DFT results

According to ωB97X-D3(BJ), gaseous HfF4(thf) (name: tetrafluoro(tetrahydrofuran)hafnium) has a Hirshfeld atomic charge of Hf of 0.88 e, a charge on each fluorine atom by Hirshfeld partitioning of -0.29 e and a Hirshfeld charge on the tetrahydrofuran ligand of 0.29 e. According to rev-vdW-DF2//r2SCAN+rVV10, the reaction Hf(OtBu)4 → Hf(OtBu)3* + OtBu* (Hf(OtBu)4 = tetrakis(tert-butoxo)hafnium) at a full inhibitor layer of butanethiol (bound by BuSH → C4H9* + S* + ½ H2; 2.7 per nm²), less one molecule per cell, on bare W(110) (1.48 nm² cell) (remark: not checked against measurements; the inhibitors move aside, over an unknown barrier) has a reaction energy to the adsorbed products, relative to the separated reactants of 0.00 eV. At the RPBE ΔSCF on r2SCAN+rVV10 geometries level, a surface Mo atom (bonded to 10 Mo, and to Cl of the adsorbate; level with the adsorbate-free surface's top heavy atom; one of 2 alike) beside reacted AlMe2Cl (split into C2H6Al (on Mo) and Cl (on Mo)) on pristine Mo(110) (coverage 0.89 per nm²) (remark: its lab check passed, but had no case like this; other products may be lower) shows a Mo 3d5/2 binding energy (referenced to the Fermi level, calibrated to one measured line) of 227.72 eV and a XPS chemical shift of Mo 3d5/2 from the substrate component of -0.18 eV. At the B2GP-PLYP-D3(BJ)//ωB97X-D3(BJ) level, the gas-phase ion-pair formation e⁻ + P(OMe) → P⁻ + OCH3⁺ (rearranged) + e⁻ (remark: not checked against measurements) shows a thermodynamic threshold (T = 0 K) of 9.78 eV. According to ωB97M-V/SMD//B3LYP-D4 with no outer waters, aqueous [Ga(C3H3O4)(H2O)5]²⁺ (octahedral, singlet, ligand bound by 1 carboxyl O, protonated at carboxyl O; ligand, in any protonation state: malonate) has a HOMO energy of -11.063 eV, an orbital energy of the possibly diffuse LUMO of 0.255 eV, a continuum solvation energy of -941.0 kJ mol⁻¹ and a molecular dipole moment referenced to the center of mass of 17.22 D. According to ωB97M-V//r2SCAN+rVV10 with a CCSD(T) cluster correction, the reaction H(g) + Cl* → HCl(g) (abstraction by a radical) at a surface C atom on otherwise H-covered (0001̄) surface of 4H-SiC (a neighbouring C bears H, 0.98 nm² cell) (remark: r2SCAN+rVV10 missed its lab check on barriers) has an activation barrier relative to the adsorbed state of 0.18 eV, a transition-state energy relative to the separated reactants of 0.18 eV, a reverse activation barrier measured from the adsorbed final state of 1.13 eV and an overall reaction barrier, maximum energy rise from any state to a subsequent state, including product desorption of 0.19 eV. According to LAK on r2SCAN geometries, an O atom (bonded to 3 Ga; 3.26 Å from the defect) at interstitial H (charge -1; as H on metal; nearest metals Ga at 1.5 Å, Ga at 3.0 Å, Ga at 3.1 Å, Ga at 3.1 Å and Ga at 3.2 Å) in amorphous Ga₂O₃ (remark: such values missed their lab check; a learned potential made the glass; usually not the lowest form at this charge) has a C_Q (e²qQ/h) of ¹⁷O of 5.02 MHz. According to r2SCAN-D4//ωB97X-D3(BJ), the gas-phase dissociation Hacac → CH3C(OH)CHCO + CH3 (parent molecule: acetylacetone (enol)) (remark: not checked against measurements) has a bond strength (BDE, 0 K) of 3.54 eV. According to HSE06, wurtzite Al0.75Sc0.25N with Mg on 2.08% of the cation sites and O on 2.08% of the anion sites (stress-free, one quasi-random Al35Sc12MgN47O cell) (remark: the same calculation in r2SCAN+rVV10 missed its lab check) has a kt^2 of 17.5 %. At the RPBE on rescaled r2SCAN geometries level, a free-standing 0.44 nm thick (111) film of Ir (space group Fm-3m) (2 atomic layers, 300 K, current along [1-21]) (remark: not checked against measurements) shows a width-normalised ballistic conductance for a chemical potential shift of -0.2 eV of 12.4 G₀/nm, a width-normalised ballistic conductance for a chemical potential shift of -0.1 eV of 12.0 G₀/nm, a width-normalised ballistic conductance for a chemical potential shift of +0.1 eV of 12.2 G₀/nm and a width-normalised ballistic conductance for a chemical potential shift of +0.2 eV of 11.4 G₀/nm. According to ωB97M-V//ωB97X-D3(BJ), the gas-phase dissociative electron attachment e⁻ + AsHF → AsH⁻ + F (remark: not checked against measurements) has a thermodynamic threshold (T = 0 K) of 3.19 eV. At the DD-PBE0 on HSE06 geometries level, substitutional aluminum on the silicon site in α-quartz silica (space group P3₂21, no. 154) (charge 0, spin 1/2, about C1 symmetry, nucleus: O with 1 Si at 1.67 Å and 1 Al at 1.83 Å, with the most spin) (remark: HSE06, which gave the structure, may spread the hole too far) shows a Fermi contact hyperfine coupling a_iso of ¹⁷O of -61.1 MHz, an anisotropic ¹⁷O hyperfine coupling constant b (A∥ = a + 2b) of -131 MHz, an oxygen-17 quadrupole coupling constant (QCC) of -14.6 MHz and a Voronoi atomic spin population ρ of 0.868 electrons. At the rev-vdW-DF2 level, AlCl on clean Cu(111) (coverage 1.14 per nm², intact) (remark: the same calculation in r2SCAN+rVV10 missed its lab check) shows an E_ads (negative for stable adsorption) of -2.14 eV. According to DD-r2SCAN, the vacancy–fluorine complex (V_Si–Fᵢ) in Si (silicon) (net spin 1 μB at charge 0 and 2 μB at charge -1) (remark: the spin is unsure) has a (0/1-) acceptor level above the valence band of 0.88 eV and a (0/1-) acceptor level below the conduction band of 0.27 eV. At the r2SCAN-D4//ωB97X-D3(BJ) level, the gas-phase dissociative ionization e⁻ + PhOMe → OPh⁺ + CH3 + 2 e⁻ (parent molecule: anisole) shows a thermodynamic threshold (T = 0 K) of 11.17 eV. According to r2SCAN+rVV10, a free-standing (111) slab of polar orthorhombic (Pca21) Hf₀.₅Zr₀.₅O₂ with 4 cation layers (polar axis c, Hf and Zr in alternate planes, bare) (remark: not checked against measurements) has a polar displacement in the middle of the film as a fraction of the bulk value, along the bulk displacement direction of 74 %, a modulus of the in-plane polar displacement uIP (cations relative to anions, slab centre) of 0.217 Å and a cation off-centring towards the positive face, measured relative to the anions at the film centre of 0.060 Å. According to r2SCAN+rVV10//rev-vdW-DF2, an adlayer of CH3C on Mo/N-terminated β-Mo2N(001) (1.08 nm² cell) (remark: not checked against measurements) has an average formation energy per adsorbate at a coverage of 0.9 nm⁻², relative to gas-phase CH₄ and H₂ of 1.09 eV, an average formation energy per adsorbate at a coverage of 1.9 nm⁻², relative to gas-phase CH₄ and H₂ of 1.22 eV, an average formation energy per adsorbate at a coverage of 2.8 nm⁻², relative to gas-phase CH₄ and H₂ of 1.29 eV, an average formation energy per adsorbate at a coverage of 4.6 nm⁻², relative to gas-phase CH₄ and H₂ of 1.42 eV, an average formation energy per adsorbate at a coverage of 5.6 nm⁻², relative to gas-phase CH₄ and H₂ of 1.49 eV and an average formation energy per adsorbate at a coverage of 6.5 nm⁻², relative to gas-phase CH₄ and H₂ of 1.72 eV. According to PBEsol on r2SCAN geometries, Ga on C's site at the coherent twin boundary on (111) in C (space group Fd-3m) (charge -1) (remark: not checked against measurements) has a segregation energy at the site closest to the fault plane (negative = bound) of -0.346 eV. According to r2SCAN + Landauer transport, the W/Ti₂ON/W via interface, bcc (110) on both sides, with ≈10 Å of melt-quenched Ti₂ON (the lowest in energy of 3 small samples, listed from the bottom up, close-packed rows parallel) (remark: this method missed its lab check on sharp joins of pure metals; a learned potential made the glass; the film has reacted with the leads) has a resistance-area product of 6.31 fΩ m², a R̄ of 83.5 % and a conductance per area from the Landauer formula of 0.1324 ×10¹⁵ S/m². According to ωB97M-V//ωB97X-D3(BJ), the gas-phase dissociation AlH(SH) → Al(SH) + H (remark: not checked against measurements) has a bond strength (BDE, 0 K) of 1.63 eV. According to optB88-vdW//rev-vdW-DF2, the reaction TiCl* → Ti* + Cl* on Si-terminated C54-TiSi2(111) precovered with 8.8 Si per nm² (1.36 nm² cell) (remark: the same calculation in rev-vdW-DF2 missed its lab check on clean surfaces' barriers) has an Ea from the adsorbed reactant of 1.09 eV, an activation barrier for the back reaction starting from separately adsorbed products of 0.19 eV and a transition-state destabilization relative to the clean surface, both energies referenced to the gas (positive = less stable) of -0.25 eV. At the PBEsol on rescaled r2SCAN geometries level, a free-standing 1.15 nm thick (111) film of Al (aluminum) (space group Fm3̄m, no. 225) (5 atomic layers, with 7.3 H atoms/nm² adsorbed in an ordered layer on the top face) shows a DOS(EF) normalised by the number of atoms in the conductor of 0.445 states/(eV atom). At the ωB97M-V//ωB97X-D3(BJ) level, the gas-phase dissociation Mg(NEt2)(OH)⁻ → Mg(NEt2)⁻ + OH (remark: not checked against measurements) shows a dissociation energy D_0 of 3.81 eV. At the PBE0-D3(BJ)/SMD//B3LYP-D4 level, hydrolytic cleavage of the silicon–germanium bond of the SiGe model compound SiH₂(GeH₃)-GeH₃ by H2O in an aqueous medium (3 further explicit waters, in pure water, associative path) (remark: this method missed its lab check; ωB97M-V's barriers for Ge and SiGe are far above those from measured etch rates) shows a free energy of activation ΔG_act (25 °C, max. rise from reactants or any prior minimum) of 113.0 kJ mol⁻¹ and a log10 of the per-bond transition state theory rate in s⁻¹ at 25 °C in pure H2O of -7.0.